* cubic ZnMo₂O₄(001) surface (space group #227): r2SCAN+U E_surf 1.60 J m⁻²
* cubic Ti₃CrFe₂N (space group #227): r2SCAN formation enthalpy -0.64 eV atom⁻¹
* rhombohedral ZrTi₂Mn₃(101̄1) surface (space group #160): r2SCAN E_surf 1.89 J m⁻²
* rhombohedral Rb₇TlGe₈Te₁₂ (space group #146), nonmagnetic calculation: r2SCAN+rVV10 formation enthalpy -0.51 eV atom⁻¹
* Mn3Sn (space group Pm-3m): r2SCAN shear modulus G 53 GPa, elastic modulus (E) 129 GPa
* monoclinic CuAuTa₂Se₅ (space group #11): r2SCAN+rVV10 ρ_calc 8.78 g cm⁻³, formation energy with respect to competing phases 64 meV atom⁻¹, cohesive energy E_c 4.88 eV atom⁻¹, total density of states (TDOS) at E_F 0.35 per eV per atom
* Mg3Au (space group Pm-3n): r2SCAN formation enthalpy -0.30 eV atom⁻¹
* orthorhombic GdIrO₃ (space group #74): r2SCAN total magnetic moment per atom 1.40 μB per atom
* orthorhombic Ta₂NiO₄Se₂ (space group #65): r2SCAN+rVV10 atomic volume 15.4 Å^3/atom
* cubic TiNbMn₂ (space group #225), double counting: fixed, bands: pbesol, kelvin: 600: PBEsol+DMFT at 600 K with a fixed double counting share of the density of states projected onto magnetic ions at the poorer gap edge in dynamical mean-field theory (0 if there is no gap or a wide band sets it) 0.00 %
* trigonal AgBi₃ (space group #164): r2SCAN+rVV10 theoretical bandgap energy 0.00 eV
* rhombohedral Ta₄Mn (space group #166): r2SCAN formation enthalpy 0.06 eV atom⁻¹
* rhombohedral Ca₃ZnCoO₆ (space group #167): r2SCAN+U shear modulus G 68 GPa, elastic modulus (E) 176 GPa
* monoclinic TaMoO₄ (space group #13): HSE06 theoretical lowest direct bandgap 2.75 eV
* monoclinic NiTi₂V₂N₃ (space group #11): r2SCAN largest atomic magnetic moment 1.26 Bohr magnetons
* hexagonal Mg₂Fe₆Ni₆As₇ (space group #174): r2SCAN shear modulus G 34 GPa, elastic modulus (E) 94 GPa